Calculations on BaAs2O6 in P-31m with r2SCAN yield a shear modulus μ of 59 GPa and a Young's modulus (Y) of 151 GPa.